[HSEsol] ordered W0.5Mo0.5Ru [Pmmm], same cell size and shape as WMoPt2: theoretical band-gap energy = 0.0 eV